| Compound | Functional | Remark | Dissociation energy at 0 K [eV] |
|---|---|---|---|
| gas-phase dissociation BMe2Cl⁻ → BMe2 + Cl⁻ | ωB97M-V//ωB97X-D3(BJ) | not checked against measurements; the ion is at best metastable | 1.36 |
| the gas-phase dissociation PtMe⁺ → Pt⁺ + CH3 | ωB97M-V//ωB97X-D3(BJ) | not checked against measurements; spin-contaminated; lacks the spin-orbit correction | 2.94 |